DFT-PBEsol gives diffusion of the Al vacancy along the coincidence interface of IrAl(110) with O-terminated α-quartz SiO2(0001) (periodic interface cell with 10:6 surface cells, 0° between the lattices, SiO$_{2}$ strain 1.4% × -0.6%) (remark: the same calculation in r2SCAN missed its lab check; an idealized interface) a segregation energy from the same defect in bulk IrAl (negative if bound) of 1.51 eV.